Calculated properties

At the r2SCAN level, tetragonal La-Sc-Cu compound LaSc4Cu5 (P4/mmm) shows a plasma energy of 4.71 eV, a root-mean-square Fermi velocity of 5.01 ×10⁵ m/s, a product of electrical resistivity ρ and carrier mean free path λ of 11.4 ×10⁻¹⁶ Ω m², a lowest Drude plasma frequency of 3.07 eV, a largest intraband plasma frequency of 5.35 eV and a ρλ along the most favorable axis of 9.06 ×10⁻¹⁶ Ω m².

According to r2SCAN, orthorhombic Sc-Zr-Ga compound Sc2ZrGa4 (Immm) has a plasma energy of 2.92 eV, a root-mean-square Fermi velocity of 3.51 ×10⁵ m/s, a product of electrical resistivity ρ and carrier mean free path λ of 21.4 ×10⁻¹⁶ Ω m², a lowest Drude plasma frequency of 1.87 eV, a largest intraband plasma frequency of 3.62 eV and a ρλ along the most favorable axis of 14.1 ×10⁻¹⁶ Ω m².

According to r2SCAN, orthorhombic Th-Cu-Al compound ThCu3Al2 (Cmmm) has a plasma energy of 4.24 eV, a root-mean-square Fermi velocity of 5.80 ×10⁵ m/s, a product of electrical resistivity ρ and carrier mean free path λ of 16.6 ×10⁻¹⁶ Ω m², a lowest Drude plasma frequency of 4.00 eV, a largest intraband plasma frequency of 4.61 eV and a ρλ along the most favorable axis of 14.3 ×10⁻¹⁶ Ω m².

According to r2SCAN, orthorhombic yttrium osmium boride Y3Os8B6 (Fmmm) has a plasma energy of 2.97 eV, a root-mean-square Fermi velocity of 2.68 ×10⁵ m/s, a product of electrical resistivity ρ and carrier mean free path λ of 16.2 ×10⁻¹⁶ Ω m², a lowest Drude plasma frequency of 2.67 eV, a largest intraband plasma frequency of 3.13 eV and a ρλ along the most favorable axis of 15.3 ×10⁻¹⁶ Ω m².

At the r2SCAN level, hexagonal Yb-Ir-Sn compound YbIrSn (P-62m) shows a plasma energy of 2.38 eV, a root-mean-square Fermi velocity of 2.26 ×10⁵ m/s, a product of electrical resistivity ρ and carrier mean free path λ of 21.1 ×10⁻¹⁶ Ω m², a lowest Drude plasma frequency of 2.26 eV, a largest intraband plasma frequency of 2.60 eV and a ρλ along the most favorable axis of 16.6 ×10⁻¹⁶ Ω m².

According to r2SCAN, tetragonal Mn-Fe compound MnFe4 (I4/m) has a plasma energy of 5.63 eV, a root-mean-square Fermi velocity of 4.41 ×10⁵ m/s, a product of electrical resistivity ρ and carrier mean free path λ of 8.85 ×10⁻¹⁶ Ω m², a lowest Drude plasma frequency of 5.36 eV, a largest intraband plasma frequency of 6.12 eV and a ρλ along the most favorable axis of 5.88 ×10⁻¹⁶ Ω m².

According to r2SCAN, tetragonal Ca-Ir-Ga compound Ca2IrGa7 (P-4m2) has a plasma energy of 4.70 eV, a root-mean-square Fermi velocity of 6.74 ×10⁵ m/s, a product of electrical resistivity ρ and carrier mean free path λ of 16.1 ×10⁻¹⁶ Ω m², a lowest Drude plasma frequency of 2.60 eV, a largest intraband plasma frequency of 5.46 eV and a ρλ along the most favorable axis of 12.1 ×10⁻¹⁶ Ω m².

At the r2SCAN level, rhombohedral Y-Hf-Co compound Y2HfCo9 (R-3m) shows a plasma energy of 3.07 eV, a root-mean-square Fermi velocity of 2.10 ×10⁵ m/s, a product of electrical resistivity ρ and carrier mean free path λ of 14.8 ×10⁻¹⁶ Ω m², a lowest Drude plasma frequency of 2.72 eV, a largest intraband plasma frequency of 3.67 eV and a ρλ along the most favorable axis of 12.4 ×10⁻¹⁶ Ω m².

At the r²SCAN+rVV10 level, monoclinic lanthanum rhodium platinum telluride La4RhPtTe2 (P2/m) shows a plasma energy of 2.81 eV, a root-mean-square Fermi velocity of 3.35 ×10⁵ m/s, a product of electrical resistivity ρ and carrier mean free path λ of 23.7 ×10⁻¹⁶ Ω m², a lowest Drude plasma frequency of 2.73 eV, a largest intraband plasma frequency of 2.95 eV and a ρλ along the most favorable axis of 22.2 ×10⁻¹⁶ Ω m².

According to r2SCAN, monoclinic lanthanum iridium phosphide La6Ir3P (P2_1/m) has a plasma energy of 1.61 eV, a root-mean-square Fermi velocity of 2.37 ×10⁵ m/s, a product of electrical resistivity ρ and carrier mean free path λ of 49.1 ×10⁻¹⁶ Ω m², a lowest Drude plasma frequency of 1.39 eV, a largest intraband plasma frequency of 1.79 eV and a ρλ along the most favorable axis of 40.0 ×10⁻¹⁶ Ω m².

At the r²SCAN+rVV10 level, monoclinic ZrTeSe (C2/m) shows a plasma energy of 0.48 eV, a root-mean-square Fermi velocity of 2.66 ×10⁵ m/s, a product of electrical resistivity ρ and carrier mean free path λ of 641 ×10⁻¹⁶ Ω m², a lowest Drude plasma frequency of 0.20 eV, a largest intraband plasma frequency of 0.62 eV and a ρλ along the most favorable axis of 462 ×10⁻¹⁶ Ω m².

At the r2SCAN level, tetragonal chromium cobalt boride Cr9CoB6 (I4/m) shows a plasma energy of 2.11 eV, a root-mean-square Fermi velocity of 1.73 ×10⁵ m/s, a product of electrical resistivity ρ and carrier mean free path λ of 20.6 ×10⁻¹⁶ Ω m², a lowest Drude plasma frequency of 1.60 eV, a largest intraband plasma frequency of 2.32 eV and a ρλ along the most favorable axis of 17.2 ×10⁻¹⁶ Ω m².